Simulation summary

DFT (PBEsol) run on HfSc4N4 (R-3m, no. 166), neutral V_N (next to 3 Hf and 3 Sc), 36-atom simulation cell, with respect to the elemental phases finished: defect formation energy = 4.1 eV
hybrid DFT (HSE06) run on Mo7W5 (P2/m, no. 10), neutral W_Mo (site 4 of 4), simulation box of 24 atoms finished: density of states within about 0.4 eV of the Fermi level = 0.404 states/eV per atom
PET-OMat-S (machine-learned potential) run on Ru5Ir6Co (Immm) finished: volume = 14 Å³ per atom
HSE12s run on Al5Ni2Ti (I4/mmm, no. 139) finished: density of states within about 0.4 eV of the Fermi level = 0.242 states/eV per atom
PBEsol+D3(BJ) run on ordered Mg0.25Hg0.25Zn0.5Se (Cm, no. 8) finished: theoretical band gap = 0.6 eV
DFT (r2SCAN) run on Al3YC3 (P6_3/mmc, no. 194), In_Al (3-fold site), substituted fraction x = 1/18 finished: lattice constant a = 3.445 Å, lattice constant c = 17.30 Å, mean distance from the doped site to its 3 nearest neighbours = 2.149 Å, change in volume per atom = 1.764 %
hybrid DFT (HSE06) run on SnO2 (Pnma, no. 62), (0 0 1) face, 16.9 Å thick film finished: electron affinity = 6.1 eV [measured: SnO2 (P42/mnm): electron affinity 4.45 eV]
PBEsol+D3(BJ) run on CdHgZn3Te5 (Cm), (010) surface, 8.8 Å film finished: electron affinity = 3.8 eV
DFT (PBEsol) run on Mg6CdZnS8 (P4/mmm), Bi substituting for S (next to 6 Mg), 1 in 16 finished: substitution energy = 4.6 eV
hybrid DFT (HSE06) run on Ag2RhMg3 (P-3m1, no. 164) (remark: doubtful: it includes the strain energy of another functional's geometry) finished: energy of formation = -0.4 eV per atom
r²SCAN-L run on K2FrF3 (P-3m1, no. 164), Cs_Fr, substituted fraction x = 1/9 finished: theoretical widest gap near the Fermi level = 5.613 eV, theoretical gap between filled and empty levels = 5.613 eV
LDA (VWN) run on Ni2CoFe2 (R-3m, no. 166), (10-11) face, 8.5 Å thick film finished: net moment = 1.6 μB per atom